Calculated properties

We ran r2SCAN meta-GGA on SnBa (#194) and found that its energy of formation is -0.62 eV per atom. We ran DFT (PBEsol) on AgAuTi2 (#139) and found that its energy of formation is -0.20 eV per atom. When PtZr3S6Se2 (#156) is calculated with r2SCAN+rVV10, the calculated smallest direct gap is 1.242 eV. When Pt2Co2Fe3Mn3 (#99) is calculated with r2SCAN meta-GGA (remark: doubtful), the volume is 13.1 Å³ per atom. We ran r2SCAN meta-GGA on AlGa4In3Sb8 (#6) and found that its volume is 31.3 Å³ per atom. We ran r2SCAN meta-GGA on Ba4SnGe3O12 (P1) (+1% biaxial strain in the (001) plane) and found that its mean electron mass is 0.54 electron masses. We ran rVV10 on C20H8N2S4 (#4) (at 6 GPa) and found that its lowest optical phonon at the zone centre (negative if imaginary) is 25.59 cm⁻¹. When Al4AuNi7 (#6) is calculated with r2SCAN+rVV10, the calculated band gap is 0.00 eV. We ran OFR2 on Ni4RhSc5 (#123) and found that its density of states within about 0.2 eV of the Fermi level is 0.598 states/eV per atom. We ran MS0 on PdTl2F3Br (#38) (+2.25% shear strain between [001] and [100]) and found that its energy relative to the unstrained cell is 0.196 meV/atom and its shear stress is 0.116 GPa. When NpH3 (#164) is calculated with DFT (PBEsol), the net moment is 0.00 μB per atom. When LaKTe4 (#125) is calculated with PET-OMat-S (machine-learned potential), the volume is 37.3 Å³ per atom. When ZnPb2O2Cl2 (#12) is calculated with mBJ, the mean electron mass is 0.53 electron masses. We ran DFT (PBEsol) on Zn2Ge2Sb3P (#5) and found that its energy of formation is -0.01 eV per atom. We ran optB86b-vdW on SnGe4Pb7 (#156) and found that its density of states within about 0.4 eV of the Fermi level is 0.557 states/eV per atom. When Mn4NbTi3 (#12) is calculated with DFT (PBEsol), the density of states within about 0.4 eV of the Fermi level is 1.034 states/eV per atom and the energy relative to the Fmmm order is 1.507 meV/atom.